First-principles data

[PBE+D3(BJ)] Li4OI2 in I4/mmm, sheet, 2 monolayers: cleavage energy = 0.41 J/m²
[rVV10] TaMoSe4 in Cm, sheet, 5 layers (remark: doubtful): cleavage energy = 0.53 J/m²